{"compound": "TiCrC2 (titanium chromium carbide)", "space_group": "R-3m, rhombohedral", "system": "-3.6% [0001] uniaxial strain, lateral dimensions fixed", "method": "PBEsol", "remark": "without LO-TO splitting", "ω_max(Γ) [cm⁻¹]": 761}